{"compound": "orthorhombic NbRuIrCu", "space_group": "Pmmm", "method": "MACE-MPA-0 (machine-learned potential)", "heat of formation [eV atom⁻¹]": -0.23}
{"compound": "trigonal HfZr4S3Se7", "space_group": "P3m1", "method": "HSE06+D3(BJ)", "heat of formation [eV atom⁻¹]": -1.64}
{"compound": "orthorhombic GeSiO4", "space_group": "Cmmm", "method": "RPA@r²SCAN", "heat of formation [eV atom⁻¹]": -2.39}
{"compound": "tetragonal Sc4TiO4", "space_group": "I4/m", "method": "GGA-PBEsol", "heat of formation [eV atom⁻¹]": -2.67}